Simulation summary

Crystal & Symmetry & System & Functional & Remark & Result \\
\hline
NbK3Se2Te2 & Fmm2, orthorhombic & (110) slab, film 8.1 angstroms in thickness & r²SCAN+D3(BJ) & - & computed band gap Eg 1.83 eV \\
AuPt2Sr4 & R-3m, rhombohedral & - & SCAN+rVV10 & - & computed band gap Eg 0.00 eV \\
AlLiSe2 & Pna2_1, orthorhombic & (010) slab, film 16.5 angstroms in thickness & r²SCAN & - & IP 6.44 eV \\
tetragonal spinel V2ZnO4 & - & Pb incorporated on the vanadium sublattice, on 1 of 8 sublattice sites & LDA & doubtful: the cells may be in different spin or electronic states, so their differences needn't come from the stated change & net spin magnetization integrated over the cell 3.503 μB \\
chalcopyrite ZnGeAs2 & I-42d & Ta substituting for Ge, 1 in 8 & r²SCAN & - & net spin magnetization integrated over the cell 1 μB; largest local magnetic moment (spin contribution) 0.519 μB \\
Pt3TiHf & Cmcm, orthorhombic & - & LDA & - & density of states within about 0.4 eV of the Fermi energy 0.618 states/eV per atom \\
RuCa2Si2 & C2/m, monoclinic & Ge incorporated on the Si sublattice (3-fold site), on 1 of 12 sublattice sites & vdW-DF3-opt1 & doubtful: it includes the strain energy of another functional's geometry & ΔE_sub 0.15 eV \\
FeTa & Pm-3m, cubic & Nb incorporated on the Ta sublattice, on 1 of 16 sublattice sites & r²SCAN & - & ΔE_sub 0.22 eV \\